First-principles data

r²SCAN+D3(BJ)-ATM gives VSnSe$_{4}$ in P$\bar{1}$, No. 2 a net magnetic moment of 0.19 μB per atom. LDA (VWN) predicts that MnAlTe$_{4}$ in P2/m, No. 10 has a net magnetic moment of 0.46 μB per atom. r2SCAN gives AcCuTeO$_{6}$ (11$\bar{2}$0) in P312, No. 149 (10.4 Å film) a net magnetic moment of 0.11 μB per atom. r²SCAN+SOC gives ZrCoC (10$\bar{1}$0) in P$\bar{6}$2m, No. 189 (5.1 Å film) a net magnetic moment of 0.32 μB per atom. PBEsol predicts that ilmenite-type sodium manganese trichloride (10$\bar{1}$1) (10.8 Å film) has a net magnetic moment of 1.00 μB per atom. LDA predicts that γ-manganese dioxide (001) in C2/m, No. 12 (10.5 Å film) (remark: not the ground state) has a net magnetic moment of 1.00 μB per atom. LDA predicts that KMnCl$_{3}$ (potassium manganese chloride) in P4/mbm, No. 127 (remark: not the ground state) has a net magnetic moment of 1.00 μB per atom. r2SCAN predicts that the (10-11) surface of Co2NiCu2 in R-3m (6.4 Å film) has a net magnetic moment of 0.91 μB per atom.